Simulation summary

Calculations on Al4Zr3C6 (R-3m, no. 166) with DFT (r2SCAN) yield a bulk elastic modulus of 199 GPa. Calculations on Al2Pd6B (Fm-3m, no. 225) with DFT (r2SCAN) yield an unscreened Drude plasma energy of 4.13 eV, a lowest plasmon frequency of 14.75 eV, a −Re(ε)/Im(ε) at a wavelength of 633 nm of 0.55, an opaque-surface solar absorptance α_sol of 38 %, a luminous transmittance T_lum for a 10 nm thin film of 23 % and an absorptive part ε2 of the interband dielectric function averaged from 800 to 2500 nm of 33. With r²SCAN+rVV10, we obtain for CuFr2I4 (P21/m, no. 11) a copper electric field gradient (Vzz) of -12.4 ×10²¹ V/m², a Cu quadrupolar asymmetry parameter ηQ of 0.26, a Cu NQCC (absolute value) of 65.8 MHz and a highest ν_NQR(Cu) of 33.3 MHz. With DFT (r2SCAN), we obtain for Sn4RhNiLa2 (Amm2, no. 38) a mean atomic volume of 24 Å^3/atom.